First-principles data

formula & space group & system & functional & result \\
\hline
YSc₂Sb₃ (100) & I4/mmm & 4.2 Å thin film & r2SCAN+SOC & ionization energy 4.63 eV \\
SnSi3 & Pmmn & - & r2SCAN & lattice constant a 4.035 Å; lattice constant b 8.086 Å; lattice constant c 5.741 Å \\
Au₇CdAg₂ & C2/m & - & PET-MAD-S 1.6 (machine-learned potential) & energy of formation -0.08 eV/atom \\
Rb₂LiCrI₆ (101̄0) & P3̄m1 & 13.6 Å thin film & r2SCAN & largest spin moment on one atom 3.195 μB \\